With SevenNet-l3i5 (machine-learned potential), we obtain for monoclinic NaLiTiCoO4 in Cm, No. 8 (+4.5% [001]/[010] shear strain) an energy relative to the unstrained cell of 2.800 meV/atom and a shear stress of 2.047 GPa.
Calculations on hexagonal TaVN2 in P-6, No. 174 with PET-OMat-S (machine-learned potential) yield a formation energy of -1.06 eV/atom.
Calculations on monoclinic Ti3IrSi4 in Pm, No. 6 (-0.75% [100] uniaxial strain) with GGA-PBEsol yield a density of states within about 0.2 eV of the Fermi level of 0.585 states/eV per atom.
With PBE+U, we obtain for EuOs4Pb12 in Im-3 a lattice constant a of 9.951 Å.